- Cd4TeSe3 (space group P-43m), F on Te's site, in the growth that favours it most: r2SCAN+rVV10 with HSE06 band edges (remark: further charges may be stable) energy of defect formation with the Fermi level at the gap centre 0.77 eV
- Sr6ZrO8 (space group Fm-3m), neutral Sr vacancy, Sr-rich: r2SCAN formation energy 8.58 eV
- (101) n = 2 Ruddlesden–Popper Sr3Ti2O7 surface, half a layer of Sr termination above O, Sr and O, from the bulk band edges: HSE06 electron affinity (EA) 1.54 eV
- ZnSnP2 (space group P-4m2), (110) surface, ending in half a plane of P over ZnSn: r2SCAN surface energy σ 0.88 J/m^2